Computed values

Crystal & Space group & Theory & Remark & me* [m₀] \\
\hline
LiIn2AsS2 & I-4m2 & mBEEF & - & 0.16 \\
AgRbSn2O3 & R-3m & DFT-r2SCAN & - & 1.53 \\
Tl3SeO4F & I4/mcm & DFT-r2SCAN & doubtful & 0.52 \\
MgPbZnSe3 & P3m1 & DFT-r2SCAN & - & 0.24 \\